At the PBEsol ΔSCF on r²SCAN+rVV10 geometries level, a C atom (in C6H17HfN2O; bonded to 2 H, N and C; 2.5 Å above the adsorbate-free surface's top heavy atom) of the adsorbed product of the step O-Hf(NEtMe)3* + H2O → O-Hf(NEtMe)2(OH)* + HNEtMe (earlier: Hf(NEtMe)4 binds at O-H and loses NEtMe as HNEtMe) on amorphous HfO2 surface at a coverage of 6.7 OH per nm² (adsorbate coverage of 0.84 per nm²) (remark: not checked against measurements; one small patch, and a learned potential made the glass; the product may have lower forms) shows a C 1s core-level shift with respect to C bound to 2 H, N and C in gaseous TEMAH of -1.10 eV. According to PBEsol ΔSCF on r²SCAN+rVV10 geometries, a C atom (in C9H15Pt; bonded to H, 2 C and Pt, and to Ru of the surface; C-C 1.46 to 1.48 Å, C-Pt 2.41 Å, C-surface Ru 2.32 Å; one of 2 alike) of the adsorbed product of the step Pt(MeCp)Me3 → C9H15Pt* + H* (Pt(MeCp)Me3 dissociates at a C-H bond of the ring's methyl) on pristine Ru(0001) (adsorbate coverage of 0.99 per nm²) (remark: not checked against measurements; the product may have lower forms) has a core-level C 1s binding-energy shift (relative to C bonded to H, 2 C and Pt in gaseous Pt(MeCp)Me3, C-C 1.43 Å, C-Pt 2.33 Å, after adding the adsorbate-free surface's work function) of 0.14 eV. At the HSE06 ΔSCF on r²SCAN geometries level, the Rh_i defect in 4H-SiC (4H polytype, charge +3, atom: C with 4 Si at 1.92 to 2.00 Å and 1 Rh at 2.20 Å, 2.2 Å from the defect) (remark: such values missed their lab check) shows a C 1s binding energy shift with respect to the corresponding site in the pristine bulk of 2.19 eV and a ΔEB(C 1s) relative to the perfect-crystal C site average of 2.22 eV. According to HSE06 ΔSCF on r²SCAN+rVV10 geometries, a C atom (bonded to 2 H, N and C; one of 4 alike) of intact adsorbed Zr(NEtMe)4 on dehydrated a-SiO2 surface carrying free OH groups (1.4 per nm²) alongside strained, exposed Si atoms (adsorbate coverage of 0.69 per nm²) (remark: not checked against measurements; one small patch, and a learned potential made the glass; the surface is metastable, as it has a lower form; at best metastable, as a reacted form is lower) has a C 1s binding energy shift relative to the C bonded to 2 H, N and C in Zr(NEtMe)4 vapor of 0.40 eV. At the r²SCAN ΔSCF on r²SCAN+rVV10 geometries level, a C atom (bonded to 3 H and N; one of 8 alike) of intact adsorbed Ti(NMe2)4 on Si(100)-(2×1) with the dangling bond of every dimer atom saturated by one F (adsorbate coverage of 0.85 per nm²) (remark: not checked against measurements; partly dissociated, with a bond stretched by over 18%; at best metastable, as a reacted form is lower) shows a core-level C 1s binding-energy shift relative to C bonded to 3 H and N in gaseous Ti(NMe2)4, a mean over 8 such atoms of 0.96 eV, an initial-state part of the C 1s shift (relative to C bonded to 3 H and N in gaseous Ti(NMe2)4, a mean over 8 such atoms) of 1.85 eV and a final-state (screening) part of the C 1s shift (relative to C bonded to 3 H and N in gaseous Ti(NMe2)4, a mean over 8 such atoms) of -0.89 eV. According to HSE06 ΔSCF on r²SCAN+rVV10 geometries, a C atom (in C9H24N3Zr; bonded to 2 H, N and C; one of 3 alike) of the adsorbed product of the step N-H* + Zr(NEtMe)4 → N-Zr(NEtMe)3* + HNEtMe on β-Si3N4(0001) (6.0 NH2/nm², 6.0 NH/nm²) (adsorbate coverage of 0.67 per nm²) (remark: not checked against measurements; the product may have lower forms) has a C 1s binding energy shift relative to the C bonded to 2 H, N and C in Zr(NEtMe)4 vapor of -1.37 eV.